elementary step SiBrI2* → SiBrI* + I* on the Si-terminated (210) surface of HfSi (cell with b < c < a) by rev-vdW-DF2 => stretched Si-I bond length in the TS geometry (bond breaking) 3.25 angstrom, magnitude of the imaginary vibrational wavenumber at the saddle point, slab kept rigid 61 cm^-1, net Bader charge of the adsorbate at the transition state -0.83 e, ZPE correction to the forward barrier -0.01 eV
dissociation of adsorbed SiF2I into adsorbed SiF2 and adsorbed I on the Si-terminated (021) surface of ZrSi2 (c < a < b setting) by rev-vdW-DF2 => stretched Si-I bond length in the TS geometry (bond breaking) 3.06 angstrom, magnitude of the imaginary vibrational wavenumber at the saddle point, slab kept rigid 8 cm^-1, net Bader charge of the adsorbate at the transition state -0.53 e, ZPE correction to the forward barrier -0.03 eV